Computed values

MoTaW$_2$ [F-43m] was studied in r²SCAN, where its formation energy equals -0.11 eV per atom. Within AM05, GePtRuSi [Pm] (remark: doubtful: it includes the strain energy of another functional's geometry) is found to have a formation energy of -0.58 eV per atom. Within SevenNet-0+D3(BJ) (machine-learned potential), Br$_4$LiSc [Cmmm] is found to have a formation energy of -1.89 eV per atom. Ge$_2$Ti [Immm] was studied in GGA-PBEsol, where its formation energy equals -0.37 eV per atom. CuNbO3 [R-3c] was studied in MACE-MPA-0 (machine-learned potential), where its formation energy equals -1.95 eV per atom. Within GGA-PBEsol, B2 CoFe [Pm-3m] is found to have a formation energy of -0.03 eV per atom. Within PET-OMat-S+D3(BJ) (machine-learned potential), Ga2SeS [P-6m2] is found to have a formation energy of -0.63 eV per atom. ClNi$_2$P [P-4m2] was studied in PET-OMat-S (machine-learned potential), where its formation energy equals -0.28 eV per atom. Within GGA-PBE, V2Mn3Ga3 [P63/mcm] is found to have a formation energy of -0.02 eV per atom. Within GGA-PBE, BaBe3O4 [P-62c] is found to have a formation energy of -2.71 eV per atom. Within GGA-PBEsol, CCrNb [P3m1] (remark: doubtful: it includes the strain energy of another functional's geometry) is found to have a formation energy of -0.27 eV per atom. BC$_3$V$_6$ [Amm2] was studied in r²SCAN, where its formation energy equals -0.57 eV per atom.